Task: estimate the HSE06-D3(BJ) on r2SCAN+rVV10 geometries result for free-standing monolayer h-BN with a 21.8° tilt boundary of pentagons and heptagons, with N-N bonds (in a periodic sheet of 96 atoms).
Answer: calculated gap between the filled and empty levels at Γ 4.17 eV